{"formula": "hexagonal molybdenum ditelluride", "case": "Li replacing Mo", "xc": "r²SCAN+rVV10", "distance from the Li atom to its nearest neighbour, Te (charge 0) [Å]": 2.70, "displacement of the Li atom from the lattice site (charge 0) [Å]": 0.56, "distance from the Li atom to its nearest neighbour, Te (charge -3) [Å]": 2.75, "displacement of the Li atom from the lattice site (charge -3) [Å]": 0.13}